Crystal	Symmetry	System	Theory	Lowest optical phonon at the zone centre (negative if imaginary) [cm⁻¹]
beta-GaS	P6<sub>3</sub>/mmc	-0.75% (0001) biaxial strain	PBE+D3(BJ)	15.28
ordered AlAs<sub>0.5</sub>Sb<sub>0.5</sub>	R3m	+1.6% (0001) biaxial strain	PET-OMat-S+D3(BJ) (machine-learned potential)	55.29